Simulation summary

Compound & Case & Method & Selectivity factor \\
\hline
SiO$_2$ cancrinite framework at a temperature of 445 K and a pressure of 3 bar & 10% SF6 in N2 & the DFT code (rVV10) & 1450 \\